Calculated properties

| Compound | Space group | System | Method | Remark | Result | measured |
|---|---|---|---|---|---|---|
| CoNiIr3In2 | Pm | - | r2SCAN | the magnetic order is undecided | largest atomic magnetic moment 2.09 Bohr magnetons; spontaneous magnetization 0.33 T; absolute DOS spin polarization at E_F 2 %; energy of the lowest non-ferromagnetic order relative to the ferromagnetic state 0.0 meV per magnetic atom | - |
| RbMnO2 | I-42d | - | r2SCAN+U | - | compression modulus 46 GPa | - |
| RuV₂O₇ | I4̄2d | - | r2SCAN+rVV10 | - | crystallographic density D_x 3.73 g/cm^3; decomposition energy ΔE_d (compound minus competing phases) 101 meV/atom; energy of cohesion 5.67 eV per atom | - |
| SrY₂Te₄ | Cmcm | - | r2SCAN+rVV10 | - | average volume per atom 34.2 A^3/atom | - |
| Pd₃TiS₄ | Pm3̄n | double counting: fixed, bands: pbesol, kelvin: 600 | PBEsol+DMFT at 600 K with a fixed double counting, paramagnetic | - | DMFT gap in the paramagnetic phase 0.0 eV; effective mass enhancement from dynamical mean-field theory 2.93; Sommerfeld coefficient γ per formula unit from DMFT 88.2 mJ/(mol K²); DMFT long-time local moment along one axis in the paramagnetic state, maximum over sites 1.65 Bohr magnetons; largest DMFT instantaneous on-site magnetic moment (z component) 1.93 Bohr magnetons | - |
| RbSc(CO₃)₂ (101̄) | C2/c | - | r2SCAN | - | VBM depth below vacuum 6.58 eV | - |
| Cs₂ZnSb₂Te₅ | P2₁/m | - | HSEsol | the crystal is unstable | −ΔE_rxn for O₂ uptake 4.39 eV per molecule | - |
| Mo7B2 | P21/m | - | r2SCAN | - | net magnetization 0.00 μ_B/atom | - |
| Mn(NH₂)₂ | P4₂/nmc | - | r2SCAN+rVV10 | - | crystallographic density D_x 2.40 g/cm^3; decomposition energy ΔE_d (compound minus competing phases) 42 meV/atom; energy of cohesion 3.59 eV per atom | - |
| ZnAlGeN₃ | P2₁ | - | r2SCAN | - | average volume per atom 11.0 A^3/atom | - |
| PtAlCrSe₄ | P2/m | - | r2SCAN+rVV10 | - | average volume per atom 21.8 A^3/atom | - |
| CuSiF6·4H2O | P21/c | - | r2SCAN+U+rVV10 | not an altermagnet, but too close in energy to one to be ranked | transport spin polarization for the optimal current direction 0.00 %; maximal altermagnetic spin-splitting energy 0.00 eV; average altermagnetic (AM) splitting of opposite-spin bands 0.000 eV | - |
| Sc2CO | R-3m | - | r2SCAN | - | G 128 GPa; modulus of elasticity 308 GPa | - |
| MnFe₆In₄TiO₁₈ | P2₁2₁2 | - | r2SCAN+U | - | average volume per atom 11.6 A^3/atom | - |
| Fe₅Co₄Ge | R3̄m | - | r2SCAN | - | average volume per atom 11.4 A^3/atom | - |
| NiAs-type nickel monotelluride | P6₃/mmc | - | r2SCAN | - | crystallographic density D_x 8.47 g/cm^3; decomposition energy ΔE_d (compound minus competing phases) 47 meV/atom; energy of cohesion 3.61 eV per atom; electronic DOS g(E_F) 0.66 per eV per atom | density = 8.5 g/cm³ (NiAs type, X-ray density, X-ray powder diffraction), cohesive energy = 660 kJ/mol, or 3.42 eV per atom (heats of formation) |